Computed values

- MgHg2ZnTe4 (R3m, no. 160), R3m order with 10% unlike pairs: PBEsol+D3 (remark: doubtful: the gap is so narrow that the bands may be crossed or inverted) theoretical band gap 0.09 eV
- Ti2Co3Al (P4/mmm, no. 123): HSE06 (remark: doubtful) theoretical band gap 0.00 eV
- FeIrNiAl (Pmmm, no. 47): MS-B86bl theoretical band gap 0.00 eV
- LaAg3Sb2 (P-3m1, no. 164), +3.38% shear strain between [1-100] and [11-20]: SCAN theoretical band gap 0.00 eV
- Ge5Se3Te2 (C2/m), at 1.5 GPa: HSE06 theoretical band gap 0.38 eV
- Ga5AlB2N8 (P3m1, no. 156), at 3 GPa: HSE06 theoretical band gap 4.07 eV
- VCrAs2 (Pmc21, no. 26): PBEsol+SOC theoretical band gap 0.00 eV
- Rb2CdGe (Cmcm, no. 63): PBEsol theoretical band gap 0.18 eV
- CdSr2RhO5 (Immm, no. 71), -2.25% biaxial strain in the (001) plane: HSE06 theoretical band gap 0.00 eV
- RbMgBiCl6 (P312), at 4.5 GPa: HSE06 theoretical band gap 4.91 eV
- ZrNb2Ti3Ge2Si (Amm2, no. 38): r2SCAN-L theoretical band gap 0.00 eV
- C20H20F6O4PS12 (P-1, no. 2): vdW-DF2 theoretical band gap 0.00 eV